First-principles data

compound	symmetry	system	functional	remark	result
YHBrI	P63mc	-	HISS	-	calculated band gap 4.51 eV
Hf3Ta2S5Se5	P3m1	I substituting for S (site 1 of 5), 1 in 15	r²SCAN+D3(BJ)	-	substitution energy 0.54 eV
trigonal Ru-Co-Cu compound RuCoCu	P3̄m1, #164	(101̄0) facet, 4.5 Å film	HSE12	doubtful: it includes the strain energy of another functional's geometry	surface energy 2.27 J/m²
tetragonal samarium gold silicide (SmAu₂Si₂)	I4/mmm, #139	(100) facet, 4.3 Å film	HSE06	-	net moment 1.27 μB per atom
MgSc2Ge2	P4/mbm	neutral C interstitial, 30-atom cell, from the pure elements	PBEsol	-	defect formation energy 0.31 eV
Pd3Pt5Si2Ge6	Pm	-	r2SCAN	-	lattice constant a 5.721 Å; lattice constant b 7.269 Å; lattice constant c 6.151 Å
A15 Ti₃Pt	-	Y-on-Pt substitution, 25% Y	SG4	doubtful: the average over energy may be far from the value at the Fermi level itself, and can even change the other way	density of states within about 0.4 eV of the Fermi level 1.305 states/eV per atom
triclinic H1 In1 Te1	P1, #1	Cd-on-In substitution (site 2 of 2), 1 in 8	r²SCAN+D3(BJ)	-	lattice constant a 4.386 Å; lattice constant b 4.392 Å; lattice constant c 10.39 Å; mean distance from the doped site to its 4 nearest neighbours 2.808 Å; change in volume per atom -3.460 %